r2SCAN meta-GGA predicts that CsAcSeTe (R3m) has an energy of formation of -1.9 eV/atom.